Q: What does PBEsol, with HSE06's band energies give for NaZnP (F-43m) (carriers: holes)?
A: The size of the Seebeck coefficient with 10¹⁸ holes per cm³, by that model is 550 μV/K and the holes' density-of-states mass on HSE06's bands is 1.41 mₑ.

Q: What does PBEsol, with HSE06's band energies give for RbSmSe2 (R-3m) (carriers: both)?
A: The size of the Seebeck coefficient with 10¹⁸ holes per cm³, by that model is 510 μV/K, the holes' density-of-states mass on HSE06's bands is 1.37 mₑ and the ambipolar mobility is 25 cm²/(V s).